a free-standing (110) film of 6 cation layers cut from rutile (P42/mnm) GeO2 (2×1 cell, bare, doped with 2 Sc for Ge and 1 O vacancy per 36 Å² cell, dopants in the second cation layer) was studied in LDA on r²SCAN+rVV10 geometries (remark: the same calculation in r2SCAN+rVV10 missed its lab check), where its segregation energy from the film center, negative if favorable equals -0.305 eV per Sc.
a polar o-phase (Pca21) HfO2 (100) film with 6 layers of metal ions and vacuum on both sides (clean 1×2 slab, polar direction c, 1 V_O and 2 substitutional Sc on Hf sites per 51 Å² cell, dopants in cation layer 2 (surface = 1)) was studied in PBEsol on r²SCAN+rVV10 geometries (remark: the same calculation in r2SCAN+rVV10 missed its lab check; the doped film is only metastable with the dopants in the middle; includes a rearrangement of a face with the dopants in the middle), where its segregation energy from the film center, negative if favorable equals -0.133 eV per Sc.